{"compound": "BaHfAl", "space_group": "Cmcm", "method": "r2SCAN meta-GGA", "volume [Å³/atom]": 35.2}